Calculated properties

crystal; symmetry; system; experiment; theory; remark; result
ScGaO3; C2/c; (001) surface, 10.6 Å film; -; HISS; -; calculated direct gap Eg,dir 5.695 eV
titanium tantalum silicide TiTa2Si2; P4/mbm; -; -; vdW-DF-cx; -; electronic density of states near the Fermi level (within about 0.4 eV) 0.359 states/eV per atom
ordered GaP0.8As0.2; I-4m2; -; GaP0.8As0.2 (alloy, F-43m): smallest direct gap = 2.44 eV (polycrystal, 1e+17 carriers per cm³, 300 K, electroreflectance); DFT-HSE06; -; calculated direct gap Eg,dir 2.231 eV
ordered Hg0.75Zn0.25Te; Pc; -; -; DFT (LDA); -; E_form -0.13 eV per atom
ordered K2.5Li0.5Sb; R-3m; -; -; DFT-r2SCAN; -; "second-order elastic constant C44 1.78 GPa; Poisson's ratio from the Hill-averaged bulk and shear moduli 0.331"
intermetallic CoPdNi4; P3m1; -; -; DFT-r2SCAN; -; "electronic density of states near the Fermi level (within about 0.2 eV) 1.143 states/eV per atom; near-EF spin polarization -73.78 %; max. atomic spin moment ms 1.944 μ_B"
BaHgAsF; P4/nmm; (100) surface, 8.9 Å film; -; WC; doubtful: it includes the strain energy of another functional's geometry; γ_surf 0.50 J m⁻²
ordered InP0.25As0.25Sb0.5; P-4m2; Sn_Sb, 1 in every 8 substituted; -; DFT-PBEsol; doubtful; "net μ_spin per cell 0.248 μ_B; max. atomic spin moment ms 0.047 μ_B"
Hf5Ru4Zn; P4/mmm; (101) surface, 12.6 Å film; -; rMS-RPBEl; doubtful; electronic density of states near the Fermi level (within about 0.2 eV) 0.539 states/eV per atom
ordered Na0.8Li0.2I; Immm; (1 0 0) slab, 8.9 Å thin film; -; HLE16; -; calculated energy gap 4.78 eV
BaPd2Al5; Immm; (100) surface, 10.4 Å film; -; DFT-HSE06; -; WF 3.84 eV
NaAlSnPbO6; R3; -; -; DFT-PBEsol; -; "polycrystalline shear modulus in the Voigt-Reuss-Hill approximation 70.20 GPa; Hill Young's modulus EH 178.4 GPa; second-order elastic constant C11 244.6 GPa; second-order elastic constant C12 102.8 GPa; second-order elastic constant C13 70.85 GPa; second-order elastic constant C33 202.1 GPa"
intermetallic ZrTiAg; I4mm; -; -; EAM (force field); -; lowest zone-center optical phonon frequency (negative if imaginary) 110.4 1/cm
TaAsTe; Immm; -; -; r²SCAN+SOC; -; electronic density of states near the Fermi level (within about 0.2 eV) 0.477 states/eV per atom
ordered Sn0.5Ge0.5; P21; neutral v_Sn (site 2 of 3), in the tin-rich limit, using a cell of 24 atoms; -; PBEsol+SOC; doubtful: it includes the strain energy of another functional's geometry; ΔEf 1.71 eV
intermetallic AgCu4Al3; Pmma; Au_Ag, 1 in every 4 substituted; -; DFT-r2SCAN; -; "cell length a 8.538 Å; cell length b 5.523 Å; unit cell dimension c 4.513 Å; average distance from the impurity site to the 12 nearest atoms 2.699 Å; volume change per atom 0.024 %"